compound & system & theory & remark & Si 2p3/2 BE (vs. E$_{vac}$ of the adsorbate-free surface, one-point calibration to experiment) [eV] & Si 2p3/2 relative binding energy (substrate line set to zero) [eV] \\
\hline
adsorbate-free Si(100) with buckled Si-Si dimers in a p(2×2) arrangement & surface Si atom (bonded to 3 Si, and to Al of the adsorbate; 0.2 Å below the adsorbate-free surface's top heavy atom) beside intact adsorbed AlMe2Cl, coverage 0.85 per nm² & HSE06 ΔSCF on r²SCAN+rVV10 geometries & its lab check passed, but had no case like this; partly dissociated, with a bond stretched by over 18%; at best metastable, as a reacted form is lower & 103.99 & -0.30 \\